Relaxed structures from a DFT study of interstitial C near the interface of nitrided SiO2 on the polar faces of 4H-SiC

They can include metastable forms and reference structures, such as a clean host or a free molecule. Learned potentials proposed many of the starting structures, and made any amorphous part.

A periodic cell (C84H3N13O62Si122), relaxed in r2SCAN:
284
Lattice="11.0972 0 0 -0.4268 11.089 0 -0.4669 -0.38 26.8402" pbc="T T T"
C 7.99 0.717 0.549
C 2.031 2.073 0.72
C 6.34 6.525 0.743
C 3.287 7.294 0.678
C 0.208 7.958 0.671
C 10.135 2.953 0.804
N 5.01 1.392 0.93
C 1.22 5.069 0.868
N 8.378 8.799 0.887
N 5.41 9.58 0.867
N 2.455 10.264 0.945
N 10.548 10.984 0.902
N 7.1 3.62 0.978
N 4.198 4.296 0.976
N 9.252 5.834 1.006
Si 9.734 1.149 1.312
Si 5.029 7.864 1.269
Si 1.997 8.562 1.317
Si 10.05 9.301 1.292
Si 7.108 10.022 1.254
Si 1.582 0.338 1.363
Si 6.686 1.916 1.356
Si 3.762 2.602 1.365
Si 0.769 3.344 1.431
Si 8.782 4.147 1.434
Si 5.846 4.79 1.436
Si 2.949 5.526 1.426
Si 8.051 7.087 1.396
Si 4.144 10.772 1.362
Si -0.155 6.261 1.46
C 9.69 1.148 3.219
C 6.716 1.871 3.249
C 4.998 7.785 3.193
C 1.998 8.509 3.222
C 10.131 9.252 3.211
C 7.136 10.043 3.187
C 1.584 0.392 3.255
C 3.718 2.605 3.265
C 0.752 3.347 3.3
C 8.838 4.101 3.304
C 5.862 4.841 3.306
C 2.888 5.576 3.297
C -0.114 6.301 3.315
C 7.984 7.069 3.276
C 4.148 10.747 3.251
Si 8.844 10.502 3.848
Si 6.283 0.154 3.879
Si 3.293 0.883 3.894
Si 0.306 1.618 3.891
Si 8.414 2.367 3.895
Si 5.431 3.102 3.903
Si 2.459 3.842 3.918
Si 10.554 4.575 3.926
Si 7.564 5.341 3.923
Si 4.589 6.076 3.904
Si 1.597 6.8 3.905
Si 9.696 7.551 3.903
Si 6.705 8.311 3.855
Si 3.716 9.019 3.857
Si 0.729 9.752 3.872
C 6.285 0.153 5.783
C 3.297 0.887 5.792
C 0.308 1.623 5.787
C 8.421 2.366 5.792
C 5.437 3.106 5.796
C 2.454 3.847 5.805
C 10.558 4.583 5.809
C 7.569 5.337 5.807
C 4.587 6.077 5.796
C 1.595 6.806 5.798
C 9.699 7.552 5.794
C 6.705 8.298 5.767
C 3.72 9.019 5.768
C 0.736 9.754 5.775
C 8.845 10.499 5.759
Si 1.59 0.389 6.407
Si 9.7 1.129 6.406
Si 6.716 1.874 6.419
Si 3.731 2.611 6.418
Si 0.743 3.349 6.418
Si 8.845 4.096 6.415
Si 5.862 4.838 6.419
Si 2.881 5.578 6.417
Si -0.117 6.318 6.415
Si 7.989 7.066 6.415
Si 5.004 7.8 6.41
Si 2.017 8.53 6.415
Si 10.126 9.276 6.409
Si 7.138 10.015 6.405
Si 4.151 10.743 6.409
C 1.594 0.39 8.296
C 9.704 1.13 8.295
C 6.718 1.879 8.313
C 3.735 2.614 8.305
C 0.744 3.352 8.306
C 8.845 4.101 8.295
C 5.862 4.836 8.308
C 2.882 5.577 8.302
C -0.119 6.323 8.298
C 7.993 7.064 8.309
C 5.005 7.796 8.303
C 2.018 8.533 8.313
C 10.13 9.282 8.303
C 7.14 10.014 8.303
C 4.152 10.744 8.31
Si -0.106 -0.087 8.947
Si 8.001 0.647 8.943
Si 5.011 1.381 8.94
Si 2.031 2.105 8.921
Si 10.115 2.86 8.907
Si 7.147 3.61 8.942
Si 4.159 4.341 8.936
Si 1.168 5.098 8.912
Si 9.276 5.823 8.934
Si 6.283 6.565 8.937
Si 3.3 7.3 8.942
Si 0.304 8.046 8.943
Si 8.425 8.791 8.938
Si 5.434 9.513 8.944
Si 2.443 10.257 8.953
C 8.007 0.655 10.844
C 5.013 1.379 10.841
C 2.036 2.102 10.81
C 10.11 2.864 10.782
C 7.157 3.617 10.84
C 4.164 4.34 10.837
C 1.167 5.104 10.792
C 9.279 5.825 10.833
C 6.286 6.563 10.831
C 3.296 7.296 10.845
C 0.295 8.049 10.841
C 8.429 8.801 10.832
C 5.431 9.503 10.847
C -0.097 -0.077 10.856
C 2.44 10.254 10.863
Si 0.731 3.354 11.303
Si 3.731 2.613 11.443
Si 2.87 5.566 11.443
Si 7.998 7.072 11.435
Si 1.601 0.399 11.527
Si 9.725 1.158 11.473
Si 6.724 1.894 11.454
Si 8.875 4.101 11.474
Si 5.876 4.84 11.469
Si -0.117 6.321 11.472
Si 5.002 7.77 11.49
Si 1.999 8.521 11.474
Si 10.131 9.299 11.488
Si 7.138 10.018 11.463
Si 4.157 10.737 11.469
C 0.734 3.357 13.096
C 6.718 1.906 13.322
C 8 7.083 13.292
C 1.992 8.501 13.341
C 7.13 10.03 13.347
C 9.749 1.187 13.377
C 3.734 2.616 13.37
C 8.911 4.106 13.413
C 5.903 4.845 13.373
C 2.87 5.538 13.368
C -0.12 6.334 13.381
C 4.986 7.741 13.409
C 10.124 9.33 13.4
C 4.158 10.723 13.359
C 1.611 0.404 13.516
Si 2.365 3.807 13.75
Si 7.627 5.374 13.932
Si 3.693 8.986 13.942
Si 6.278 0.175 13.952
Si 3.35 0.88 14.013
Si 0.381 1.776 14.013
Si 8.436 2.389 13.968
Si 5.468 3.145 14.002
Si -0.392 4.571 13.967
Si 1.588 6.758 14.036
Si 9.671 7.608 13.966
Si 6.71 8.289 13.975
Si 8.821 10.561 13.979
Si 4.579 5.988 14.051
Si 0.739 9.713 14.104
O 7.729 5.549 15.549
H 6.707 8.291 15.453
O 3.647 0.981 15.63
O 8.4 2.199 15.604
O 3.48 8.889 15.551
O 8.566 10.743 15.611
N 6.313 0.414 15.691
C 0.816 2.804 15.674
C 0.556 4.172 15.672
O 4.526 5.656 15.678
N 9.463 7.757 15.667
N 5.388 3.104 15.755
N 1.663 6.706 15.761
N 0.764 9.334 15.827
Si 7.93 0.752 16.218
Si 5.071 1.462 16.296
Si 2.142 8.291 16.302
Si 8.782 6.388 16.472
H 1.23 2.335 16.565
Si 4.967 4.481 16.74
Si -0.533 8.585 16.724
O 9.986 5.393 16.856
Si 0.554 5.781 16.955
O 0.141 7.388 17.565
O 7.951 6.984 17.7
O 7.892 0.833 17.795
O 3.847 3.869 17.793
O 6.028 5.161 17.761
O 2.691 8.286 17.805
O 4.899 1.494 17.905
O 9.917 9.481 17.903
O 1.077 5.389 18.526
Si 6.724 6.387 18.554
Si 3.92 2.527 18.719
O 5.705 7.618 18.796
O 0.118 0.617 18.902
O 2.443 1.878 18.853
O 1.873 10.304 19.185
Si 7.564 0.271 19.268
Si 2.374 8.765 19.297
O 5.89 10.316 19.295
Si 9.965 10.336 19.257
Si 1.632 0.656 19.502
O 8.456 10.567 19.707
Si 5.37 8.845 19.796
O 7.386 5.825 19.907
Si 0.622 6.235 19.871
O 10.079 6.137 20.022
O 1.334 7.719 19.965
O 3.784 8.84 20.09
O 7.418 1.603 20.165
O 4.505 2.715 20.205
O -0.433 9.761 20.64
Si 8.758 5.471 20.69
O 8.852 3.838 20.784
O 1.474 0.778 21.125
O 6.119 8.502 21.178
Si 7.87 2.66 21.311
O 1.126 5.607 21.317
Si 5.064 2.557 21.712
O 6.479 3.34 21.819
Si 0.202 10.664 21.847
O 5.399 1.027 22.162
O 8.561 6.054 22.182
O 7.624 10.414 22.169
O 8.597 1.85 22.518
Si 6.611 9.211 22.522
O 3.951 3.08 22.741
O 10.534 0.131 22.769
O 1.231 9.899 22.837
Si 1.264 5.765 22.914
Si 8.967 0.349 23.008
O 2.325 6.897 23.397
O 7.366 8.122 23.396
O 5.37 9.819 23.355
O 1.811 4.365 23.495
Si 7.733 6.563 23.451
Si 5.277 0.235 23.571
O 6.388 5.678 23.65
O -0.106 6.124 23.698
O 3.719 0.189 23.918
Si 3.156 3.658 24.01
Si 2.021 10.335 24.188
O 8.614 0.029 24.576
O 4.181 4.669 24.749
O 4.566 7.299 24.652
O 6.13 0.92 24.792
Si 5.282 5.849 24.805
O 8.631 6.497 24.776
Si 2.965 7.485 24.754
O 2.534 9.015 24.94
O 2.624 2.541 25.056
Si 10.133 6.051 25.065
O 1.503 0.121 25.158
O -0.064 2.145 25.213
O 8.27 2.391 25.358
Si 7.597 0.892 25.515
O 10.012 4.474 25.465
Si 1.417 1.652 25.683
Si 9.74 2.921 25.823
O 2.529 6.668 26.105
O -0.299 7.155 26.099
O 6.108 5.862 26.192
H 0.799 4.693 26.619

A periodic cell (C84H3N13O62Si122), relaxed in r2SCAN:
284
Lattice="11.0972 0 0 -0.4268 11.089 0 -0.4669 -0.38 26.8402" pbc="T T T"
C 7.989 0.706 0.546
C 2.032 2.062 0.711
C 6.345 6.519 0.749
C 3.292 7.291 0.688
C 0.215 7.95 0.674
C 10.135 2.94 0.793
N 5.009 1.384 0.919
C 1.222 5.062 0.861
N 8.378 8.792 0.88
N 5.409 9.572 0.86
N 2.454 10.256 0.937
N 10.548 10.976 0.893
N 7.099 3.613 0.964
N 4.198 4.29 0.967
N 9.256 5.828 0.997
Si 7.107 10.013 1.25
Si 9.733 1.139 1.306
Si 6.684 1.909 1.347
Si 5.032 7.858 1.273
Si 1.999 8.556 1.322
Si 10.051 9.293 1.285
Si 1.581 0.329 1.357
Si 3.762 2.594 1.357
Si 0.769 3.336 1.421
Si 8.782 4.14 1.422
Si 5.847 4.782 1.43
Si 2.95 5.52 1.423
Si 8.054 7.081 1.395
Si 4.143 10.764 1.356
Si -0.153 6.255 1.458
C 1.581 0.386 3.245
C 9.687 1.141 3.209
C 6.713 1.865 3.238
C 4.997 7.781 3.19
C 1.996 8.505 3.22
C 10.13 9.246 3.201
C 7.132 10.037 3.179
C 4.146 10.742 3.243
C 3.716 2.6 3.254
C 0.749 3.341 3.287
C 8.835 4.096 3.291
C 5.859 4.836 3.296
C 2.887 5.572 3.289
C -0.115 6.296 3.309
C 7.984 7.065 3.27
Si 8.841 10.495 3.838
Si 6.28 0.149 3.871
Si 3.29 0.878 3.885
Si 0.303 1.613 3.88
Si 8.41 2.362 3.883
Si 5.429 3.099 3.893
Si 2.457 3.838 3.907
Si 10.551 4.57 3.915
Si 7.561 5.337 3.913
Si 4.587 6.072 3.898
Si 1.595 6.795 3.9
Si 9.694 7.547 3.896
Si 6.703 8.306 3.851
Si 3.714 9.015 3.855
Si 0.725 9.746 3.866
C 8.839 10.492 5.746
C 6.278 0.151 5.773
C 3.292 0.886 5.78
C 0.302 1.62 5.771
C 8.414 2.364 5.776
C 5.434 3.106 5.782
C 2.45 3.847 5.791
C 10.551 4.582 5.794
C 7.56 5.337 5.794
C 4.583 6.076 5.786
C 1.591 6.803 5.789
C 9.691 7.55 5.784
C 6.697 8.295 5.761
C 3.713 9.016 5.764
C 0.73 9.748 5.764
Si 1.583 0.383 6.39
Si 9.692 1.123 6.385
Si 6.709 1.873 6.407
Si 3.729 2.613 6.404
Si 0.738 3.348 6.401
Si 8.836 4.097 6.398
Si 5.854 4.837 6.412
Si 2.878 5.577 6.407
Si -0.125 6.318 6.4
Si 7.98 7.064 6.407
Si 4.997 7.797 6.407
Si 2.01 8.526 6.412
Si 10.12 9.271 6.401
Si 7.13 10.012 6.396
Si 4.143 10.742 6.403
C 1.584 0.383 8.273
C 9.69 1.122 8.266
C 6.707 1.88 8.298
C 3.734 2.621 8.283
C 0.737 3.354 8.283
C 8.829 4.107 8.272
C 5.849 4.839 8.302
C 2.879 5.58 8.287
C -0.13 6.327 8.276
C 7.981 7.064 8.299
C 4.993 7.795 8.3
C 2.008 8.529 8.311
C 10.121 9.279 8.296
C 7.127 10.013 8.292
C 4.14 10.745 8.302
Si -0.117 -0.086 8.928
Si 7.988 0.648 8.926
Si 4.998 1.385 8.931
Si 2.035 2.097 8.882
Si 10.095 2.856 8.861
Si 7.132 3.611 8.927
Si 4.145 4.345 8.94
Si 1.164 5.114 8.884
Si 9.27 5.828 8.918
Si 6.273 6.565 8.935
Si 3.289 7.298 8.949
Si 0.294 8.041 8.942
Si 8.413 8.792 8.928
Si 5.42 9.513 8.937
Si 2.43 10.254 8.945
C 2.044 2.091 10.745
C 10.086 2.858 10.713
C 1.164 5.129 10.747
C -0.112 -0.072 10.838
C 7.988 0.657 10.827
C 4.992 1.388 10.827
C 7.139 3.62 10.823
C 9.274 5.834 10.815
C 6.274 6.567 10.833
C 8.415 8.805 10.821
C 5.412 9.505 10.838
C 4.146 4.351 10.85
C 3.278 7.293 10.858
C 0.281 8.042 10.852
C 2.421 10.252 10.857
Si 0.732 3.357 11.15
Si 9.706 1.169 11.442
Si 6.7 1.896 11.435
Si 8.869 4.101 11.42
Si 7.991 7.075 11.425
Si 7.118 10.021 11.443
Si 1.588 0.417 11.497
Si 3.704 2.623 11.458
Si 5.864 4.843 11.473
Si 2.844 5.564 11.486
Si -0.121 6.303 11.483
Si 4.984 7.772 11.491
Si 1.984 8.52 11.485
Si 10.118 9.303 11.47
Si 4.137 10.748 11.453
C 0.732 3.353 12.875
C 6.679 1.904 13.31
C 8.91 4.113 13.32
C 7.997 7.093 13.288
C 7.106 10.031 13.327
C 4.132 10.737 13.342
C 9.72 1.196 13.361
C 3.688 2.636 13.372
C 5.903 4.851 13.389
C 2.823 5.529 13.426
C -0.125 6.285 13.443
C 4.964 7.744 13.419
C 1.966 8.515 13.371
C 10.11 9.337 13.38
C 1.588 0.441 13.489
Si 6.253 0.176 13.931
Si 0.361 1.866 13.905
Si 8.401 2.433 13.902
Si 2.211 3.763 13.891
Si -0.373 4.417 13.899
Si 7.66 5.371 13.909
Si 3.68 9.011 13.933
Si 8.796 10.567 13.939
Si 3.329 0.911 14
Si 5.423 3.145 13.989
Si 9.673 7.61 13.96
Si 6.696 8.288 13.964
Si 4.55 5.978 14.059
Si 1.571 6.765 14.085
Si 0.712 9.77 14.073
C 0.735 3.331 15.197
H 6.715 8.287 15.446
O 7.924 5.513 15.522
O 3.623 0.993 15.628
O 3.479 8.986 15.558
O 8.541 10.675 15.582
N 6.268 0.372 15.679
O 4.545 5.661 15.698
N 9.495 7.802 15.674
C 8.457 2.281 15.825
N 5.412 3.093 15.756
N 0.723 9.462 15.825
N 1.648 6.837 15.866
Si 7.862 0.565 16.312
Si 5.049 1.455 16.293
H 0.711 3.311 16.286
Si 2.129 8.482 16.307
Si 8.987 6.333 16.428
O 8.9 3.106 16.606
Si 5.019 4.485 16.738
O 10.378 5.489 16.67
Si -0.635 8.799 16.707
Si 0.62 6.287 17.171
O 6.126 5.167 17.714
O 0.041 7.714 17.726
O 3.927 3.904 17.834
O 8.236 6.76 17.769
O 2.588 8.487 17.837
O 7.776 0.48 17.877
O 4.905 1.491 17.91
O 9.732 9.687 17.856
Si 6.902 6.31 18.548
O 1.163 5.661 18.59
O 0.328 0.594 18.84
Si 4.012 2.567 18.767
O 5.995 7.635 18.784
O 2.534 1.97 19.02
Si 10.032 10.439 19.254
Si 7.612 0.259 19.445
Si 2.47 8.833 19.398
O 2.143 10.415 19.489
Si 1.745 0.717 19.624
O 6.008 10.249 19.626
O 9.058 -0.262 19.905
O 7.462 5.718 19.933
Si 5.52 8.718 19.891
Si 0.686 6.348 20.022
O 10.149 6.172 20.126
O 1.412 7.814 20.093
O 3.925 8.643 20.058
O 7.437 1.696 20.163
O 4.669 2.791 20.219
O -0.335 9.757 20.572
Si 8.82 5.48 20.778
O 8.958 3.857 20.945
O 1.379 0.854 21.213
O 6.166 8.277 21.302
Si 7.941 2.665 21.377
O 1.212 5.623 21.38
Si 5.145 2.587 21.749
O 6.569 3.341 21.936
Si 0.21 10.627 21.852
O 5.438 1.039 22.16
O 8.564 6.165 22.214
O 7.558 10.348 22.191
O 8.661 1.76 22.515
Si 6.574 9.136 22.597
O 3.991 3.096 22.745
O 10.506 -0.065 22.8
O 1.283 9.878 22.809
Si 8.956 0.248 23.017
Si 1.304 5.764 22.984
O 5.288 9.786 23.317
O 2.347 6.913 23.434
O 1.843 4.358 23.544
Si 7.734 6.584 23.515
Si 5.275 0.228 23.553
O 7.338 8.141 23.572
O 6.404 5.67 23.662
O -0.092 6.107 23.716
O 3.714 0.229 23.884
Si 3.192 3.64 24.031
Si 2.045 10.341 24.169
O 8.602 -0.034 24.589
O 4.595 7.292 24.671
O 6.137 0.878 24.783
O 4.208 4.653 24.778
Si 5.301 5.838 24.821
O 8.646 6.466 24.822
Si 3 7.507 24.779
O 2.594 9.044 24.938
O 1.508 0.107 25.136
O 2.65 2.515 25.061
Si 10.149 6.026 25.089
O -0.052 2.124 25.199
O 8.283 2.35 25.336
Si 7.6 0.857 25.515
O 10.025 4.443 25.458
Si 1.428 1.635 25.677
Si 9.747 2.891 25.813
O 2.539 6.686 26.111
O -0.277 7.138 26.104
O 6.133 5.858 26.201
H 0.805 4.685 26.612

A periodic cell (C84H3N13O62Si122), relaxed in r2SCAN:
284
Lattice="11.0972 0 0 -0.4268 11.089 0 -0.4669 -0.38 26.8402" pbc="T T T"
C 7.985 0.699 0.544
C 2.026 2.059 0.718
C 3.286 7.288 0.697
C 0.208 7.948 0.689
C 10.128 2.939 0.798
C 6.341 6.517 0.758
N 5.003 1.381 0.925
C 1.212 5.059 0.868
N 8.373 8.787 0.89
N 5.403 9.568 0.868
N 2.446 10.252 0.943
N 10.542 10.972 0.901
N 7.094 3.611 0.971
N 4.191 4.287 0.976
N 9.249 5.826 1.007
Si 9.727 1.136 1.313
Si 5.026 7.855 1.284
Si 1.992 8.553 1.334
Si 10.044 9.29 1.301
Si 7.102 10.008 1.259
Si 1.574 0.326 1.368
Si 6.679 1.905 1.352
Si 3.756 2.591 1.368
Si 0.762 3.333 1.43
Si 8.776 4.138 1.433
Si 5.84 4.779 1.44
Si 2.941 5.516 1.432
Si 8.048 7.078 1.409
Si 4.136 10.761 1.365
Si -0.16 6.251 1.472
C 9.681 1.138 3.217
C 6.707 1.861 3.244
C 4.99 7.777 3.199
C 1.988 8.502 3.232
C 10.123 9.243 3.216
C 7.126 10.033 3.187
C 1.573 0.384 3.255
C 3.707 2.596 3.263
C 0.742 3.338 3.297
C 8.83 4.092 3.301
C 5.853 4.832 3.306
C 2.877 5.568 3.298
C -0.122 6.291 3.322
C 7.978 7.06 3.283
C 4.137 10.739 3.251
Si 6.272 0.144 3.878
Si 3.282 0.875 3.897
Si 0.296 1.61 3.894
Si 8.404 2.357 3.893
Si 5.42 3.093 3.903
Si 2.449 3.834 3.92
Si 10.544 4.565 3.93
Si 7.555 5.331 3.926
Si 4.577 6.067 3.908
Si 1.587 6.792 3.913
Si 9.688 7.543 3.912
Si 6.696 8.302 3.861
Si 3.706 9.011 3.864
Si 0.718 9.746 3.88
Si 8.834 10.493 3.851
C 6.268 0.143 5.778
C 3.282 0.881 5.792
C 0.295 1.617 5.787
C 8.408 2.358 5.785
C 5.421 3.098 5.792
C 2.44 3.842 5.804
C 10.546 4.576 5.81
C 7.555 5.328 5.806
C 4.571 6.07 5.795
C 1.582 6.801 5.803
C 9.687 7.544 5.8
C 6.69 8.29 5.766
C 3.705 9.011 5.769
C 0.722 9.75 5.78
C 8.832 10.492 5.76
Si 1.576 0.385 6.415
Si 9.686 1.123 6.406
Si 6.7 1.865 6.41
Si 3.714 2.606 6.423
Si 0.732 3.344 6.424
Si 8.833 4.087 6.416
Si 5.844 4.831 6.416
Si 2.865 5.572 6.426
Si -0.128 6.31 6.422
Si 7.973 7.058 6.415
Si 4.988 7.793 6.412
Si 2.002 8.525 6.422
Si 10.112 9.269 6.414
Si 7.122 10.007 6.404
Si 4.133 10.735 6.41
C 1.576 0.39 8.303
C 9.688 1.125 8.292
C 6.698 1.869 8.291
C 3.713 2.611 8.306
C 0.732 3.349 8.306
C 8.829 4.092 8.293
C 5.838 4.833 8.297
C 2.861 5.574 8.308
C -0.131 6.315 8.304
C 7.973 7.059 8.304
C 4.985 7.791 8.301
C 1.998 8.531 8.318
C 10.112 9.276 8.307
C 7.12 10.007 8.297
C 4.127 10.734 8.304
Si -0.123 -0.091 8.95
Si 7.98 0.643 8.931
Si 4.989 1.372 8.928
Si 2.01 2.107 8.942
Si 10.112 2.854 8.911
Si 7.116 3.599 8.915
Si 4.136 4.339 8.946
Si 1.154 5.086 8.934
Si 9.258 5.82 8.924
Si 6.262 6.558 8.933
Si 0.287 8.04 8.947
Si 8.404 8.786 8.936
Si 5.411 9.509 8.941
Si 3.28 7.299 8.952
Si 2.418 10.255 8.964
C 7.983 0.65 10.825
C 4.986 1.368 10.804
C 2.013 2.106 10.831
C 10.115 2.861 10.78
C 7.112 3.603 10.795
C 4.14 4.343 10.84
C 1.155 5.098 10.818
C 9.256 5.822 10.817
C 6.262 6.56 10.828
C 3.271 7.299 10.846
C 8.404 8.795 10.833
C 5.404 9.503 10.841
C -0.12 -0.081 10.86
C 0.273 8.046 10.851
C 2.404 10.257 10.884
Si 6.682 1.88 11.419
Si 0.741 3.359 11.399
Si 8.826 4.077 11.387
Si 7.972 7.063 11.423
Si 7.108 10.018 11.449
Si 1.567 0.42 11.55
Si 9.698 1.16 11.452
Si 3.717 2.613 11.467
Si 5.847 4.832 11.456
Si 2.857 5.562 11.497
Si -0.132 6.312 11.457
Si 4.976 7.772 11.483
Si 1.979 8.516 11.486
Si 10.106 9.297 11.481
Si 4.128 10.747 11.461
C 0.745 3.385 13.207
C 9.699 1.18 13.344
C 6.677 1.887 13.285
C 3.747 2.603 13.311
C 8.82 4.072 13.257
C 7.976 7.071 13.296
C 7.097 10.026 13.338
C 5.881 4.845 13.372
C 2.871 5.558 13.373
C -0.151 6.322 13.387
C 4.971 7.755 13.408
C 1.956 8.502 13.381
C 10.089 9.328 13.408
C 4.114 10.73 13.353
C 1.552 0.444 13.585
Si 10.549 4.539 13.81
Si 6.235 0.173 13.934
Si 8.372 2.371 13.895
Si 7.617 5.334 13.868
Si 9.653 7.595 13.926
Si 3.68 9.005 13.925
Si 8.781 10.571 13.95
Si 3.324 0.933 14.02
Si 5.421 3.125 13.96
Si 4.554 6 14.038
Si 1.587 6.719 14.03
Si 6.687 8.288 13.964
Si 0.264 1.829 14.068
Si 2.433 3.789 14.136
Si 0.699 9.744 14.098
H 6.722 8.27 15.447
O 8.311 2.195 15.537
O 7.99 5.358 15.493
O 3.635 0.969 15.646
C -0.422 4.035 15.589
O 3.49 8.944 15.559
O 8.547 10.742 15.595
N 6.28 0.4 15.683
N 5.385 3.109 15.73
O 4.604 5.727 15.688
N 9.53 7.652 15.664
C -0.031 2.785 15.833
N 1.665 6.748 15.832
N 0.713 9.349 15.847
Si 7.894 0.755 16.179
Si 5.054 1.479 16.282
Si 2.142 8.403 16.263
Si 9.008 6.204 16.386
O 10.475 5.158 16.635
Si 4.988 4.492 16.699
Si -0.61 8.636 16.717
H 0.079 2.347 16.822
Si 0.766 6.133 17.164
O 6.131 5.136 17.694
O -0.047 7.437 17.692
O 7.926 0.877 17.761
O 3.919 3.935 17.836
O 8.36 6.529 17.786
O 2.516 8.349 17.809
O 4.933 1.528 17.905
O 9.789 9.522 17.874
Si 6.933 6.258 18.516
O 1.231 5.553 18.62
O 6.119 7.658 18.634
Si 4.004 2.585 18.741
O 0.347 0.524 18.766
O 2.534 1.935 18.946
Si 10.041 10.387 19.214
Si 7.646 0.363 19.256
Si 2.504 8.785 19.349
O 6.064 10.304 19.293
O 2.152 10.36 19.42
Si 1.766 0.671 19.552
Si 5.608 8.784 19.687
O 9.04 -0.258 19.751
O 4.013 8.65 19.892
O 7.447 5.751 19.955
Si 0.713 6.305 20.027
O 7.423 1.691 20.144
O 10.174 6.133 20.11
O 1.451 7.773 20.074
O 4.613 2.8 20.217
O -0.365 9.751 20.571
Si 8.826 5.464 20.762
O 8.947 3.838 20.87
O 1.409 0.826 21.138
O 6.257 8.413 21.112
Si 7.921 2.667 21.347
O 1.218 5.606 21.401
Si 5.125 2.601 21.734
Si 0.216 10.642 21.826
O 6.553 3.359 21.893
O 5.435 1.055 22.137
O 7.618 10.392 22.138
O 8.596 6.098 22.22
O 8.647 1.802 22.51
Si 6.618 9.177 22.475
O 10.534 0.021 22.767
O 3.992 3.106 22.755
O 1.275 9.889 22.795
Si 8.976 0.293 23.003
Si 1.306 5.758 23.007
O 5.317 9.787 23.209
O 2.355 6.907 23.439
O 7.341 8.133 23.427
Si 5.289 0.214 23.514
Si 7.742 6.583 23.486
O 1.843 4.355 23.571
O 6.411 5.678 23.666
O -0.088 6.11 23.734
O 3.73 0.204 23.859
Si 3.201 3.642 24.049
Si 2.044 10.344 24.158
O 8.623 -0.025 24.567
O 4.598 7.301 24.676
O 6.151 0.838 24.756
O 4.217 4.661 24.787
Si 5.31 5.848 24.829
O 8.646 6.53 24.803
Si 3.002 7.509 24.787
O 2.581 9.044 24.929
O 1.513 0.121 25.12
O 2.665 2.51 25.073
Si 10.133 6.04 25.097
O -0.046 2.15 25.207
O 8.28 2.341 25.338
Si 7.606 0.842 25.508
O 9.979 4.457 25.456
Si 1.429 1.641 25.684
Si 9.737 2.898 25.82
O 2.539 6.691 26.117
O -0.284 7.138 26.119
O 6.139 5.868 26.208
H 0.791 4.684 26.618
